Relaxed structures from a DFT study of Ta on Si's site at the C core of the basal 90° Shockley partial in SiC (P63mc)

They can include metastable forms and reference structures, such as a clean host or a free molecule. Learned potentials proposed many of the starting structures, and made any amorphous part.

The defect in the dipole's cell (C448Si447Ta, net moment 1 μB), relaxed in r2SCAN:
896
Lattice="19.5304 -20.1947 -1.4829 17.7455 20.1947 1.5496 0 0 12.3107" pbc="T T T"
C 7.025 -2.963 -0.085
Si 5.319 -2.267 -0.08
C 19.102 -17.971 -0.023
Si 20.9 -17.347 -0.018
C 20.984 -15.452 0.002
C 15.689 -15.425 -0.009
Si 17.463 -14.802 -0.001
Si 22.777 -14.827 0.011
C 17.5 -12.908 0.018
C 22.816 -12.921 0.031
Si 15.737 -12.276 0.016
Si 21.042 -12.286 0.027
C 10.429 -10.415 0.022
C 15.737 -10.397 0.031
C 21.053 -10.391 0.042
Si 13.964 -9.779 0.03
Si 19.273 -9.76 0.041
C 8.648 -7.95 0.007
C 13.942 -7.901 0.046
Si 10.421 -7.353 0.034
C 31.811 -5.316 0.031
Si 6.943 -4.85 -0.036
Si 28.179 -4.574 0.037
C 33.733 -2.811 0
C 28.168 -2.601 0.003
Si 31.965 -2.149 -0.018
Si 26.39 -12.31 0.051
C 26.4 -10.393 0.055
Si 24.619 -9.745 0.052
C 19.251 -7.864 0.056
C 24.616 -7.829 0.065
C 29.973 -7.823 0.053
Si 15.697 -7.259 0.054
Si 21.023 -7.23 0.064
Si 26.399 -7.176 0.067
C 10.412 -5.504 0.053
C 15.647 -5.376 0.074
C 20.969 -5.339 0.082
C 26.383 -5.255 0.08
Si 12.138 -4.81 0.065
Si 17.394 -4.728 0.081
Si 22.738 -4.692 0.092
C 12.078 -2.926 0.094
C 17.281 -2.836 0.102
C 22.622 -2.799 0.121
Si 10.311 -2.357 0.085
Si 15.486 -2.219 0.106
Si 20.795 -2.187 0.112
Si 26.225 -2.075 0.131
C 15.264 -0.334 0.13
C 20.579 -0.304 0.13
Si 18.773 0.322 0.116
C 10.011 -0.508 0.161
Si 13.436 0.276 0.158
Si 24.047 0.369 0.191
C 25.841 -0.22 0.299
C 29.62 -0.195 1.305
C 2.903 -0.321 1.441
Si 4.729 0.277 1.409
Si 31.41 0.386 1.429
Si 18.244 -17.334 1.518
C 23.656 -15.47 1.548
C 18.328 -15.442 1.536
Si 14.833 -14.777 1.532
Si 20.11 -14.812 1.543
Si 7.769 -7.344 1.539
C 7.779 -5.483 1.526
C 4.43 -2.888 1.474
C 30.997 -2.758 1.534
Si 7.827 -2.434 1.518
Si 2.705 -2.218 1.47
Si 34.666 -2.186 1.533
Si 29.207 -2.05 1.502
C 7.837 -0.614 1.478
C 34.875 -0.292 1.496
Si 36.678 0.332 1.513
C 4.94 2.178 1.458
C 31.586 2.275 1.502
Si 6.774 2.79 1.489
Si 33.359 2.882 1.518
Si 28.166 3.021 1.526
C 6.818 4.693 1.516
C 28.179 4.869 1.541
Si 29.949 5.451 1.541
Si 10.431 10.441 1.545
C 15.799 12.31 1.533
C 21.101 12.283 1.539
Si 17.583 12.93 1.532
Si 22.874 12.888 1.54
Si 12.242 12.976 1.531
C 17.642 14.823 1.513
C 22.912 14.767 1.519
Si 19.433 15.449 1.51
Si 14.097 15.485 1.508
C 19.551 17.346 1.484
Si 17.808 17.994 1.482
C 14.857 -12.894 1.551
C 20.152 -12.913 1.562
C 25.487 -12.937 1.585
Si 13.092 -12.271 1.551
Si 18.383 -12.283 1.56
Si 23.711 -12.291 1.575
C 13.088 -10.405 1.565
C 18.389 -10.394 1.575
C 23.725 -10.387 1.587
Si 11.313 -9.805 1.563
Si 16.614 -9.765 1.574
Si 21.942 -9.753 1.585
Si 27.292 -9.744 1.597
C 11.302 -7.943 1.572
C 16.589 -7.876 1.59
C 21.928 -7.85 1.6
C 27.296 -7.816 1.603
Si 13.053 -7.294 1.584
Si 18.353 -7.243 1.597
Si 23.707 -7.208 1.606
Si 29.079 -7.169 1.591
C 13.016 -5.419 1.604
C 18.296 -5.355 1.616
C 23.666 -5.31 1.625
C 29.092 -5.234 1.578
Si 9.541 -4.889 1.582
Si 14.75 -4.75 1.614
Si 20.055 -4.714 1.625
Si 30.923 -4.659 1.566
Si 25.445 -4.645 1.63
C 9.546 -3.034 1.622
C 14.644 -2.857 1.639
C 19.936 -2.821 1.647
Si 12.854 -2.256 1.646
Si 18.127 -2.201 1.643
C 10.499 2.098 1.627
C 15.94 2.202 1.633
C 21.251 2.229 1.639
C 26.431 2.39 1.637
Si 12.303 2.766 1.629
Si 17.702 2.836 1.628
Si 22.988 2.876 1.641
C 12.239 4.673 1.594
C 17.617 4.726 1.604
C 22.923 4.76 1.608
Si 8.631 5.295 1.561
Si 14.023 5.331 1.596
Si 19.381 5.364 1.603
Si 24.665 5.431 1.595
C 8.638 7.225 1.554
C 13.994 7.24 1.575
C 19.34 7.257 1.582
C 24.644 7.301 1.577
C 29.955 7.32 1.559
Si 12.207 7.869 1.568
Si 17.56 7.879 1.576
Si 22.87 7.894 1.579
Si 28.18 7.922 1.562
C 12.208 9.781 1.551
C 17.551 9.77 1.558
C 22.857 9.766 1.564
Si 15.777 10.408 1.552
Si 21.09 10.396 1.558
Si 26.398 10.381 1.566
C 25.352 -2.745 1.667
Si 23.488 -2.156 1.665
C 12.542 -0.377 1.711
C 17.923 -0.316 1.656
C 23.22 -0.279 1.716
Si 16.108 0.308 1.662
Si 21.421 0.338 1.674
Si 10.623 0.183 1.755
Si 26.624 0.545 1.881
Si 28.832 0.549 2.808
Si 7.281 0.241 2.949
C 6.971 -3.021 3.046
Si 5.298 -2.268 3.02
C 5.484 -0.364 2.984
C 32.235 -0.263 2.982
Si 2.052 0.319 2.987
Si 34.033 0.349 3.03
C 7.642 2.118 3.025
C 2.235 2.211 3.002
C 29.008 2.395 3.043
Si 4.05 2.826 3.003
Si 30.767 2.944 3.048
Si 16.776 15.464 3.048
C 16.891 17.362 3.025
C 19.1 -17.971 3.057
Si 20.897 -17.346 3.063
C 20.983 -15.451 3.081
C 15.689 -15.425 3.068
Si 17.463 -14.802 3.077
Si 22.774 -14.825 3.09
C 17.5 -12.908 3.095
C 22.815 -12.919 3.109
Si 15.737 -12.276 3.093
Si 21.041 -12.286 3.105
Si 26.389 -12.309 3.13
C 10.429 -10.415 3.098
C 15.736 -10.397 3.109
C 21.052 -10.39 3.12
C 26.4 -10.393 3.133
Si 13.963 -9.778 3.106
Si 19.273 -9.76 3.118
Si 24.619 -9.745 3.13
C 8.648 -7.95 3.083
C 13.941 -7.899 3.12
C 19.251 -7.864 3.133
C 24.616 -7.829 3.143
C 29.973 -7.823 3.131
Si 10.418 -7.348 3.106
Si 15.697 -7.258 3.129
Si 21.023 -7.23 3.141
Si 26.399 -7.176 3.145
C 10.406 -5.494 3.121
C 15.644 -5.374 3.149
C 31.811 -5.316 3.108
Si 6.92 -4.875 3.067
Si 12.134 -4.81 3.145
Si 28.179 -4.574 3.115
C 33.733 -2.811 3.077
C 28.169 -2.601 3.08
Si 31.965 -2.149 3.06
C 34.204 2.239 3.055
Si 9.529 2.683 3.136
C 9.522 4.623 3.115
C 14.936 4.708 3.139
C 20.277 4.737 3.146
C 25.547 4.832 3.135
C 30.812 4.817 3.075
Si 5.926 5.345 3.052
Si 11.319 5.295 3.125
Si 16.711 5.352 3.138
Si 22.032 5.381 3.143
Si 27.301 5.466 3.091
C 11.31 7.22 3.106
C 16.672 7.251 3.118
C 21.997 7.267 3.121
C 27.296 7.327 3.099
Si 9.532 7.869 3.095
Si 14.886 7.873 3.111
Si 20.221 7.882 3.117
Si 25.521 7.912 3.112
C 9.538 9.791 3.084
C 14.882 9.772 3.093
C 20.207 9.766 3.099
C 25.512 9.773 3.105
Si 13.106 10.418 3.087
Si 18.438 10.402 3.093
Si 23.739 10.386 3.1
C 13.126 12.33 3.072
C 18.456 12.297 3.074
C 23.741 12.261 3.084
Si 14.919 12.945 3.069
Si 20.232 12.915 3.074
C 14.974 14.841 3.051
C 20.286 14.803 3.055
Si 22.067 15.414 3.055
C 20.969 -5.339 3.16
C 26.383 -5.255 3.158
Si 17.392 -4.727 3.157
Si 22.738 -4.692 3.169
C 12.068 -2.924 3.182
C 17.275 -2.834 3.177
C 22.622 -2.799 3.198
Si 10.299 -2.386 3.205
Si 15.476 -2.218 3.179
Si 20.795 -2.187 3.188
Si 26.225 -2.075 3.209
C 15.242 -0.333 3.201
C 20.579 -0.304 3.207
Si 13.401 0.274 3.23
Si 18.773 0.323 3.192
C 13.241 2.169 3.176
C 18.608 2.215 3.171
C 23.868 2.26 3.186
Si 15.018 2.815 3.166
Si 20.359 2.851 3.172
Si 25.571 2.97 3.173
Si 24.049 0.369 3.269
C 25.842 -0.22 3.376
C 9.838 -0.555 3.465
C 8.259 -0.554 4.245
C 29.62 -0.195 4.382
Si 7.871 -2.394 4.542
C 2.879 -0.32 4.537
Si 4.68 0.297 4.519
Si 31.409 0.386 4.507
C 4.916 2.19 4.547
C 17.991 19.89 4.538
Si 18.243 -17.333 4.597
C 23.653 -15.466 4.63
C 18.328 -15.441 4.614
Si 14.833 -14.777 4.61
Si 20.109 -14.812 4.622
C 14.857 -12.894 4.629
C 20.152 -12.913 4.64
Si 13.092 -12.272 4.628
Si 18.383 -12.283 4.638
C 13.088 -10.405 4.641
Si 11.313 -9.805 4.638
C 11.301 -7.942 4.644
Si 7.768 -7.357 4.62
C 7.779 -5.505 4.608
Si 30.923 -4.659 4.644
C 4.412 -2.887 4.561
C 30.997 -2.758 4.611
Si 2.692 -2.218 4.557
Si 34.665 -2.186 4.612
Si 29.207 -2.05 4.58
C 34.873 -0.292 4.577
Si 36.674 0.332 4.595
C 31.586 2.275 4.579
Si 6.755 2.792 4.559
Si 33.36 2.882 4.596
Si 28.166 3.021 4.604
C 6.811 4.692 4.592
C 28.179 4.869 4.619
Si 8.625 5.29 4.64
Si 29.949 5.451 4.618
C 8.636 7.222 4.633
C 29.954 7.32 4.637
Si 12.205 7.865 4.644
Si 28.18 7.921 4.639
C 12.207 9.779 4.628
C 17.55 9.77 4.635
C 22.857 9.765 4.641
Si 10.43 10.441 4.622
Si 15.777 10.407 4.629
Si 21.087 10.393 4.636
Si 26.398 10.381 4.642
C 15.799 12.309 4.611
C 21.096 12.277 4.617
Si 17.583 12.93 4.61
Si 22.867 12.878 4.62
Si 12.241 12.976 4.608
C 22.896 14.749 4.603
C 17.641 14.823 4.591
Si 19.43 15.449 4.589
Si 14.097 15.485 4.586
C 19.546 17.346 4.565
Si 17.803 17.994 4.561
C 25.487 -12.938 4.664
Si 23.711 -12.291 4.654
C 18.389 -10.394 4.653
C 23.725 -10.387 4.665
Si 16.614 -9.765 4.651
Si 21.942 -9.753 4.663
Si 27.292 -9.744 4.675
C 16.589 -7.876 4.666
C 21.928 -7.85 4.678
C 27.296 -7.816 4.68
Si 13.054 -7.296 4.659
Si 18.353 -7.243 4.674
Si 23.707 -7.208 4.684
Si 29.079 -7.168 4.669
C 13.018 -5.423 4.678
C 18.296 -5.355 4.692
C 23.666 -5.31 4.702
C 29.092 -5.234 4.656
Si 9.539 -4.914 4.667
Si 14.752 -4.752 4.69
Si 20.055 -4.714 4.701
Si 25.446 -4.644 4.707
C 9.549 -3.082 4.721
C 14.649 -2.859 4.716
C 19.936 -2.821 4.723
C 25.352 -2.745 4.744
Si 12.862 -2.26 4.728
Si 18.127 -2.201 4.716
Si 23.488 -2.156 4.742
C 17.921 -0.316 4.728
Si 16.105 0.308 4.73
Si 21.422 0.338 4.75
C 10.502 2.087 4.708
C 15.94 2.201 4.707
C 21.251 2.229 4.716
C 26.431 2.39 4.714
Si 12.301 2.767 4.704
Si 17.703 2.836 4.704
Si 22.989 2.876 4.718
C 12.236 4.672 4.671
C 17.617 4.725 4.681
C 22.923 4.76 4.685
Si 14.021 5.331 4.672
Si 19.381 5.364 4.68
Si 24.665 5.431 4.672
C 13.992 7.239 4.652
C 19.34 7.257 4.659
C 24.644 7.3 4.654
Si 17.56 7.878 4.654
Si 22.87 7.893 4.656
C 12.56 -0.378 4.8
C 23.221 -0.279 4.793
Si 10.679 0.186 4.91
Si 26.624 0.544 4.959
Si 7.475 0.213 5.855
Si 28.831 0.549 5.886
C 5.599 -0.36 5.996
C 19.099 -17.969 6.137
Si 20.896 -17.343 6.143
C 15.689 -15.425 6.146
Si 6.932 -4.859 6.13
C 7.003 -2.985 6.089
Si 5.323 -2.258 6.078
Si 31.965 -2.149 6.138
C 32.234 -0.263 6.06
Si 2.047 0.322 6.076
Si 34.031 0.349 6.109
C 7.676 2.112 6.071
C 2.231 2.214 6.086
C 34.204 2.239 6.134
C 29.008 2.395 6.121
Si 4.043 2.833 6.087
Si 30.767 2.943 6.125
Si 5.926 5.343 6.13
C 13.126 12.329 6.149
Si 14.919 12.944 6.146
C 14.973 14.841 6.129
C 20.281 14.802 6.134
Si 22.059 15.413 6.135
Si 16.775 15.464 6.127
C 16.89 17.362 6.105
C 20.982 -15.449 6.16
Si 17.462 -14.801 6.155
Si 22.774 -14.824 6.17
C 17.5 -12.908 6.173
C 22.814 -12.919 6.188
Si 15.737 -12.276 6.171
Si 21.041 -12.285 6.184
Si 26.39 -12.309 6.207
C 10.43 -10.417 6.175
C 15.737 -10.397 6.186
C 21.052 -10.39 6.198
C 26.4 -10.393 6.211
Si 13.964 -9.78 6.183
Si 19.272 -9.76 6.196
Si 24.619 -9.745 6.208
C 8.65 -7.957 6.162
C 13.943 -7.902 6.195
C 19.251 -7.864 6.211
C 24.616 -7.829 6.22
C 29.973 -7.823 6.208
Si 10.421 -7.359 6.185
Si 15.698 -7.26 6.206
Si 21.023 -7.23 6.218
Si 26.399 -7.175 6.222
C 10.414 -5.51 6.201
C 15.648 -5.377 6.224
C 20.969 -5.339 6.237
C 26.383 -5.255 6.236
C 31.811 -5.316 6.186
Si 12.142 -4.822 6.222
Si 17.395 -4.728 6.233
Si 22.738 -4.692 6.247
Si 28.179 -4.574 6.193
C 33.732 -2.811 6.156
C 28.169 -2.601 6.158
C 13.249 2.169 6.25
C 18.609 2.215 6.246
Si 9.545 2.692 6.21
Si 15.023 2.817 6.241
Si 20.359 2.851 6.249
C 9.528 4.628 6.193
C 14.938 4.71 6.216
C 20.278 4.737 6.223
C 25.546 4.831 6.212
C 30.812 4.816 6.152
Si 11.322 5.297 6.202
Si 16.712 5.353 6.215
Si 22.032 5.381 6.22
Si 27.301 5.466 6.168
C 11.311 7.222 6.184
C 16.673 7.252 6.195
C 21.997 7.266 6.198
C 27.296 7.326 6.176
Si 9.532 7.869 6.171
Si 14.886 7.873 6.188
Si 20.221 7.882 6.195
Si 25.521 7.911 6.189
C 9.538 9.791 6.162
C 14.882 9.772 6.17
C 20.207 9.765 6.177
C 25.512 9.772 6.183
Si 13.105 10.418 6.164
Si 18.438 10.402 6.171
Si 23.738 10.382 6.178
C 18.455 12.297 6.152
C 23.739 12.254 6.162
Si 20.231 12.914 6.152
C 12.087 -2.938 6.261
C 17.282 -2.836 6.253
C 22.622 -2.799 6.275
Si 10.323 -2.411 6.283
Si 15.488 -2.22 6.254
Si 20.795 -2.187 6.265
Si 26.225 -2.075 6.286
C 15.261 -0.334 6.275
C 20.58 -0.304 6.282
Si 13.433 0.275 6.307
Si 18.775 0.322 6.265
Si 24.048 0.369 6.346
C 23.868 2.26 6.264
Si 25.57 2.97 6.251
C 25.842 -0.22 6.454
C 9.903 -0.576 6.56
C 8.326 -0.561 7.243
C 29.619 -0.194 7.46
C 4.432 -2.878 7.626
Si 7.898 -2.392 7.599
Si 2.707 -2.216 7.628
C 2.928 -0.319 7.598
Si 4.76 0.292 7.563
Si 31.408 0.386 7.585
C 4.936 2.185 7.615
Si 6.775 2.775 7.617
C 19.541 17.345 7.649
Si 17.8 17.994 7.643
C 17.988 19.891 7.624
Si 18.242 -17.332 7.675
C 23.659 -15.471 7.705
C 18.327 -15.44 7.692
Si 14.833 -14.777 7.688
Si 20.109 -14.811 7.7
C 14.858 -12.894 7.707
C 20.151 -12.912 7.718
C 25.489 -12.941 7.739
Si 13.093 -12.273 7.706
Si 18.383 -12.282 7.716
Si 23.712 -12.292 7.731
C 13.09 -10.407 7.72
C 18.389 -10.394 7.731
C 23.726 -10.387 7.743
Si 11.315 -9.809 7.717
Si 16.614 -9.765 7.729
Si 21.942 -9.754 7.741
C 11.305 -7.949 7.723
C 16.589 -7.876 7.744
Si 7.768 -7.357 7.694
Si 13.058 -7.303 7.736
Si 29.079 -7.168 7.746
C 7.781 -5.502 7.678
C 29.092 -5.234 7.734
Si 9.546 -4.926 7.742
Si 30.923 -4.659 7.722
C 30.997 -2.758 7.689
Si 34.664 -2.185 7.691
Si 29.207 -2.05 7.658
C 34.872 -0.291 7.656
Si 36.672 0.334 7.675
C 31.585 2.275 7.657
Si 33.359 2.882 7.674
Si 28.166 3.02 7.681
C 6.82 4.682 7.664
C 12.241 4.674 7.748
C 28.179 4.868 7.696
Si 8.629 5.292 7.715
Si 14.025 5.333 7.749
Si 29.949 5.451 7.696
C 8.637 7.224 7.71
C 13.994 7.241 7.73
C 19.341 7.257 7.737
C 24.644 7.3 7.732
C 29.955 7.319 7.714
Si 12.207 7.867 7.721
Si 17.56 7.879 7.731
Si 22.87 7.892 7.734
Si 28.181 7.92 7.716
C 12.207 9.78 7.705
C 17.551 9.77 7.713
C 22.856 9.763 7.719
Si 10.431 10.441 7.699
Si 15.777 10.407 7.706
Si 21.088 10.394 7.713
Si 26.399 10.376 7.721
C 15.798 12.309 7.688
C 21.098 12.28 7.695
Si 17.582 12.93 7.688
Si 22.87 12.882 7.696
Si 12.241 12.976 7.685
C 17.639 14.822 7.67
C 22.905 14.758 7.678
Si 19.428 15.448 7.669
Si 14.097 15.485 7.664
Si 27.292 -9.743 7.752
C 21.928 -7.85 7.755
C 27.296 -7.816 7.758
Si 18.353 -7.243 7.752
Si 23.707 -7.208 7.762
C 13.027 -5.433 7.754
C 18.297 -5.356 7.77
C 23.666 -5.31 7.78
Si 14.759 -4.756 7.767
Si 20.056 -4.714 7.779
Si 25.445 -4.644 7.785
C 9.565 -3.097 7.793
C 14.667 -2.864 7.79
C 19.938 -2.822 7.8
C 25.351 -2.745 7.822
Si 12.888 -2.268 7.802
Si 18.132 -2.203 7.794
Si 23.487 -2.157 7.819
C 17.932 -0.317 7.803
Si 16.124 0.308 7.804
Si 21.42 0.338 7.828
C 10.521 2.078 7.782
C 15.946 2.202 7.783
C 21.25 2.229 7.793
C 26.431 2.39 7.792
Si 12.313 2.77 7.779
Si 17.706 2.837 7.781
Si 22.988 2.876 7.796
C 17.619 4.726 7.758
C 22.922 4.76 7.763
Si 19.382 5.364 7.757
Si 24.665 5.43 7.75
C 12.61 -0.383 7.87
C 23.22 -0.279 7.871
Si 10.75 0.167 7.983
Si 26.623 0.544 8.037
Si 7.53 0.212 8.887
Si 28.831 0.549 8.964
C 7.012 -2.988 9.146
Si 5.337 -2.259 9.15
C 5.649 -0.364 9.069
C 32.233 -0.262 9.138
Si 2.071 0.321 9.14
C 7.698 2.11 9.145
C 19.102 -17.97 9.211
Si 20.901 -17.345 9.217
C 20.984 -15.451 9.236
C 15.689 -15.424 9.224
Si 17.462 -14.801 9.233
Si 22.777 -14.827 9.245
Si 15.737 -12.276 9.249
C 8.65 -7.955 9.238
Si 6.936 -4.862 9.2
C 33.731 -2.811 9.234
C 28.168 -2.601 9.236
Si 31.964 -2.149 9.216
Si 34.03 0.35 9.187
C 2.242 2.213 9.159
C 34.203 2.24 9.212
C 29.008 2.395 9.199
Si 4.058 2.825 9.16
Si 30.767 2.943 9.203
C 30.812 4.816 9.23
Si 5.931 5.338 9.202
Si 27.301 5.466 9.246
Si 9.534 7.871 9.248
C 9.538 9.793 9.239
C 14.883 9.774 9.248
Si 13.106 10.419 9.241
Si 18.438 10.402 9.249
C 13.126 12.33 9.227
C 18.456 12.298 9.23
C 23.74 12.255 9.239
Si 14.919 12.945 9.224
Si 20.233 12.916 9.23
C 14.973 14.841 9.207
C 20.286 14.805 9.211
Si 22.067 15.419 9.208
Si 16.774 15.464 9.205
C 16.888 17.362 9.185
C 17.5 -12.908 9.251
C 22.816 -12.921 9.265
Si 21.042 -12.286 9.261
Si 26.39 -12.31 9.284
C 10.43 -10.417 9.254
C 15.737 -10.397 9.264
C 21.053 -10.391 9.276
C 26.4 -10.393 9.288
Si 13.964 -9.78 9.263
Si 19.273 -9.76 9.274
Si 24.62 -9.745 9.285
C 13.943 -7.902 9.277
C 19.251 -7.864 9.289
C 24.616 -7.829 9.298
C 29.973 -7.822 9.286
Si 10.424 -7.363 9.262
Si 15.698 -7.26 9.285
Si 21.023 -7.23 9.296
Si 26.399 -7.175 9.3
C 10.422 -5.517 9.277
C 15.649 -5.378 9.304
C 20.969 -5.339 9.315
C 26.383 -5.255 9.313
C 31.811 -5.316 9.264
Si 12.155 -4.834 9.298
Si 17.396 -4.729 9.312
Si 22.738 -4.692 9.325
Si 28.179 -4.574 9.27
C 12.123 -2.959 9.329
C 17.287 -2.837 9.332
Si 10.372 -2.442 9.339
Si 15.496 -2.222 9.333
Si 20.795 -2.187 9.344
C 15.291 -0.335 9.347
Si 18.774 0.322 9.347
C 13.264 2.173 9.322
C 18.607 2.214 9.326
C 23.867 2.26 9.342
Si 9.568 2.701 9.278
Si 15.032 2.821 9.317
Si 20.359 2.85 9.327
Si 25.57 2.97 9.329
C 9.535 4.633 9.266
C 14.943 4.713 9.293
C 20.278 4.737 9.302
C 25.546 4.831 9.29
Si 11.328 5.303 9.278
Si 16.715 5.355 9.292
Si 22.032 5.381 9.298
C 11.314 7.225 9.262
C 16.674 7.253 9.273
C 21.997 7.266 9.276
C 27.296 7.326 9.254
Si 14.888 7.875 9.266
Si 20.221 7.882 9.273
Si 25.521 7.91 9.267
C 20.207 9.766 9.255
C 25.512 9.77 9.261
Si 23.738 10.382 9.255
C 22.622 -2.799 9.353
Si 26.225 -2.075 9.364
C 20.579 -0.304 9.362
Si 13.482 0.279 9.371
Si 24.047 0.369 9.424
C 25.841 -0.22 9.532
C 10.007 -0.619 9.571
C 8.518 -0.611 10.174
C 29.619 -0.194 10.538
Si 7.933 -2.417 10.641
Si 4.778 0.282 10.64
C 4.435 -2.884 10.695
Si 2.712 -2.216 10.7
Si 29.207 -2.05 10.735
C 2.933 -0.32 10.666
C 34.876 -0.291 10.73
Si 36.679 0.333 10.747
Si 31.408 0.387 10.663
C 4.952 2.179 10.693
C 31.585 2.275 10.735
Si 6.788 2.778 10.691
C 6.826 4.684 10.739
C 17.642 14.823 10.747
Si 19.432 15.45 10.745
Si 14.097 15.485 10.742
C 19.549 17.347 10.72
Si 17.806 17.995 10.717
C 18.003 19.891 10.693
Si 18.243 -17.333 10.751
C 23.66 -15.473 10.78
C 18.328 -15.441 10.769
Si 14.833 -14.777 10.766
Si 20.11 -14.812 10.777
C 14.857 -12.894 10.785
C 20.152 -12.913 10.796
C 25.49 -12.942 10.816
Si 13.092 -12.272 10.784
Si 18.383 -12.283 10.793
Si 23.713 -12.293 10.808
C 13.089 -10.406 10.798
C 18.389 -10.394 10.809
C 23.726 -10.388 10.82
Si 11.314 -9.807 10.797
Si 16.614 -9.765 10.807
Si 21.942 -9.754 10.818
Si 27.292 -9.744 10.83
C 11.303 -7.945 10.806
C 16.589 -7.876 10.823
C 21.928 -7.85 10.833
C 27.296 -7.816 10.836
Si 7.769 -7.354 10.771
Si 13.056 -7.3 10.819
Si 18.353 -7.243 10.83
Si 23.707 -7.208 10.84
Si 29.079 -7.168 10.824
C 7.785 -5.498 10.752
C 13.025 -5.429 10.84
C 18.297 -5.356 10.849
C 29.092 -5.234 10.811
Si 9.554 -4.929 10.817
Si 14.759 -4.755 10.847
Si 30.923 -4.659 10.8
C 9.588 -3.109 10.85
C 30.996 -2.758 10.767
Si 34.666 -2.185 10.767
C 10.539 2.098 10.842
Si 12.326 2.78 10.85
Si 33.358 2.882 10.752
Si 28.166 3.021 10.759
C 12.249 4.682 10.824
C 17.618 4.726 10.837
C 22.922 4.76 10.841
C 28.179 4.869 10.774
Si 8.637 5.298 10.79
Si 14.03 5.337 10.826
Si 19.382 5.364 10.836
Si 24.665 5.43 10.828
Si 29.949 5.451 10.774
C 8.639 7.226 10.786
C 13.997 7.244 10.807
C 19.341 7.257 10.815
C 24.644 7.3 10.81
C 29.955 7.32 10.792
Si 12.209 7.871 10.798
Si 17.56 7.879 10.809
Si 22.87 7.893 10.812
Si 28.181 7.921 10.795
C 12.208 9.782 10.782
C 17.551 9.771 10.791
C 22.857 9.764 10.797
Si 10.431 10.442 10.777
Si 15.777 10.408 10.784
Si 21.089 10.395 10.791
Si 26.398 10.377 10.798
C 15.799 12.31 10.766
C 21.099 12.281 10.772
Si 17.584 12.93 10.765
Si 22.872 12.883 10.772
Si 12.241 12.976 10.763
C 22.909 14.758 10.752
C 23.666 -5.31 10.858
Si 20.055 -4.714 10.858
Si 25.445 -4.645 10.863
C 14.669 -2.864 10.872
C 19.937 -2.821 10.88
C 25.351 -2.745 10.9
Si 12.891 -2.265 10.877
Si 18.13 -2.203 10.876
Si 23.487 -2.156 10.898
C 12.668 -0.375 10.914
C 17.927 -0.317 10.888
C 23.22 -0.279 10.949
Si 16.116 0.308 10.892
Si 21.42 0.338 10.907
C 15.942 2.202 10.865
C 21.25 2.229 10.872
C 26.431 2.389 10.87
Si 17.704 2.837 10.861
Si 22.988 2.876 10.874
Si 10.843 0.187 10.986
Si 26.623 0.545 11.114
Ta 7.752 0.164 12.022
Si 28.831 0.549 12.042
C 5.575 -0.403 12.169
C 32.235 -0.262 12.215
Si 2.068 0.318 12.213
C 2.243 2.211 12.233
Si 4.059 2.822 12.236
Si 34.032 0.349 12.263
C 7.738 2.215 12.261
C 34.204 2.239 12.289
C 29.008 2.395 12.277
Si 30.767 2.944 12.281
C 9.55 4.656 12.342
C 30.812 4.817 12.308
Si 5.931 5.337 12.282
Si 27.301 5.466 12.324
C 11.318 7.231 12.339
C 27.296 7.326 12.332
Si 9.535 7.871 12.327
Si 14.887 7.874 12.345
Si 25.521 7.912 12.345
C 9.538 9.792 12.317
C 14.883 9.773 12.326
C 20.208 9.766 12.333
C 25.512 9.772 12.339
Si 13.106 10.419 12.32
Si 18.438 10.403 12.327
Si 23.738 10.384 12.333
C 13.126 12.33 12.305
C 18.457 12.298 12.307
C 23.74 12.258 12.316
Si 14.919 12.945 12.302
Si 20.234 12.916 12.307
C 14.974 14.841 12.284
C 20.288 14.804 12.287
Si 22.069 15.417 12.282
Si 16.776 15.464 12.282
C 16.891 17.362 12.259
C 13.247 2.171 12.409
C 18.607 2.215 12.405
C 23.868 2.26 12.42
Si 9.601 2.74 12.357
Si 15.022 2.817 12.4
Si 20.358 2.851 12.405
Si 25.57 2.97 12.406
C 14.939 4.711 12.372
C 20.277 4.737 12.38
C 25.546 4.832 12.368
Si 11.337 5.314 12.356
Si 16.713 5.353 12.371
Si 22.032 5.381 12.376
C 16.673 7.252 12.351
C 21.997 7.267 12.354
Si 20.221 7.882 12.351
C 18.001 19.89 13.767
